Calculated properties

SiH$_{2}$I$_{2}$ on the (111) surface of molybdenum by detailed balance with unit sticking on r2SCAN+rVV10//rev-vdW-DF2 (remark: the same calculation in rev-vdW-DF2 missed its lab check on binding energies; some starts fell apart, so it may be short-lived) → log10 of the desorption rate constant in s⁻¹ at 200 °C 1.9, log10 of the desorption rate constant in s⁻¹ at 300 °C 4.4, log10 of the desorption rate constant in s⁻¹ at 400 °C 6.0